Compound; System; Method; Remark; log10 θ_mol,eq (fractional, non-reactive) at 250 °C
amorphous HfO2 with 6.7 OH per nm², carrying the product of Mo(CO)6 → Mo(CO)5* + CO; H2 adsorbed, 1.19 nm² cell, gas at 10 Pa; transition-state theory on HSE06-D3(BJ)//r2SCAN+rVV10; "not checked against measurements; one patch of a glass that a learned potential made"; -7.7
a-WO3 surface (4.1 OH nm⁻²) representing the native oxide of tungsten; "H2 adsorbed on a full inhibitor layer of ethanol (bound by EtOH + OH* → C2H5O* + H2O; 3.4 per nm²), surface cell area 1.46 nm², p = 10 Pa"; transition-state theory on HSE06-D3(BJ)//r2SCAN+rVV10; "r2SCAN+rVV10 missed its lab check on layers' densities and losses; one patch of a glass that a learned potential made"; -7.2